Simulation summary

[PBEsol] La3GaSi(010) surface in P2_1/m, d_slab = 7.3 Å: workfunction = 3.30 eV
[r2SCAN+rVV10] Sc6As2S in C2/m: D(E) averaged from about 0.4 eV below to about 0.4 eV above EF = 0.828 states/eV per atom
[OFR2] SrLa2Ag2Al7 in C2/m, neutral antisite La on the Ag sublattice (La_{Ag}), 36-atom cell, chemical potentials of the pure elements (remark: doubtful: it includes the strain energy of another functional's geometry): formation energy E_f = 1.48 eV
[GAM] HfZrCGe in P-6m2: D(E) averaged from about 0.4 eV below to about 0.4 eV above EF = 0.324 states/eV per atom
[vdW-DF-C09] FeCo2NiSe6 in R3: D(E) averaged from about 0.4 eV below to about 0.4 eV above EF = 0.755 states/eV per atom
[WC] Ni2AgSn(100) surface in Ama2, d_slab = 8.8 Å: computed energy gap = 0.00 eV
[BEEF-vdW] Ga4SiO8(001) surface in C2/m, d_slab = 15.1 Å: electron affinity χ = 5.63 eV
[r²SCAN] K2SrCd2O4 in C2/m: computed widest gap in the density of states around EF = 1.790 eV, computed gap between the highest occupied and lowest unoccupied levels = 1.790 eV
[PBEsol] Na2MnP2O7 in P-1: largest local spin magnetic moment μ_spin = 4.299 Bohr magnetons
[WC] SrPbBaBN3 in I4/mmm: volume per atom = 18.6 Å^3/atom
[WC] La2Pd6B in R-3m: D(E) averaged from about 0.4 eV below to about 0.4 eV above EF = 0.322 states/eV per atom
[PET-OMAD-S (machine-learned potential)] In3AlAs4 in P3m1: formation energy from the elements = -0.24 eV per atom